DFT results

Within PBEsol, Bi5CN4 (I4/m) is found to have a density of states within about 0.2 eV of the Fermi energy of 0.169 states/eV per atom.

BaSr3Mg4Bi4S2 (Amm2) was studied in SevenNet-l3i5 (machine-learned potential), where its ΔEf equals -0.98 eV per atom.

Within GW (G₀W₀@PBE), Rb2SiF6 (Fm-3m) is found to have a calculated E_gap of 11.45 eV.

Ni5CuGa4 (P4/mmm) (-2.4% biaxial strain in the (001) plane) was studied in PBEsol (remark: doubtful), where its E_strained − E_unstrained equals 3.121 meV atom⁻¹.

Ir2HgGa (P42/mmc) was studied in r2SCAN, where its mean atomic volume equals 15.6 Å^3/atom.

Within optPBE-vdW, InZnNi6 (P-6m2) (ferromagnetic (0001) sheets with alternating magnetization) is found to have a net magnetization of 0.00 Bohr magnetons per atom.

Pd2LaGeSb (P4/nmm) was studied in HSE06, where its density of states within about 0.2 eV of the Fermi energy equals 0.336 states/eV per atom.

Within r2SCAN, Ni3Nb5 (P4/mmm) is found to have a ΔEf of -0.10 eV per atom.